We ran DFT (r2SCAN) on the complex formed by Ge substituting for Ga and Mg substituting for Ga in gallium nitride (charge 0) (remark: such values missed their lab check) and found that its ΔE_B(N 1s) w.r.t. perfect bulk (initial-state approx., 1 atom, 1.1 Å from defect center) is -0.09 eV, its ΔE_B(N 1s) relative to the perfect crystal (initial state, mean of 2 atoms 2.5 Å from the defect centre) is 0.58 eV, its ΔE_B(N 1s) relative to the perfect crystal (initial state, mean of 2 atoms 2.6 Å from the defect centre) is -0.79 eV, its ΔE_B(N 1s) w.r.t. perfect bulk (initial-state approx., 1 atom, 3.3 Å from defect center) is 0.58 eV and its ΔE_B(N 1s) w.r.t. perfect bulk (initial-state approx., 1 atom, 3.4 Å from defect center) is -0.83 eV. We ran DFT (r2SCAN) on the complex formed by Li substituting for Al and a N vacancy in aluminum nitride (charge +1) (remark: such values missed their lab check) and found that its initial-state ΔE_B(N 1s) w.r.t. perfect crystal (avg. of 2 atoms at r = 2.4 Å from defect center, lower-valued of 2 site types at this r) is -0.79 eV, its initial-state N 1s core-level shift (CLS, binding-energy scale) from pristine bulk for one atom in the shell 2.4 Å from the defect center, higher in value of the shell's 2 site classes is -0.60 eV, its ΔE_B(N 1s) relative to the perfect crystal (initial state, mean of 2 atoms 3.3 Å from the defect centre) is 0.93 eV, its ΔE_B(N 1s) w.r.t. perfect bulk (initial-state approx., 1 atom, 4.0 Å from defect center) is 0.98 eV, its ΔE_B(N 1s) w.r.t. perfect bulk (initial-state approx., 1 atom, 4.1 Å from defect center) is 1.00 eV and its ΔE_B(N 1s) w.r.t. perfect bulk (initial-state approx., 1 atom, 5.3 Å from defect center) is 1.23 eV.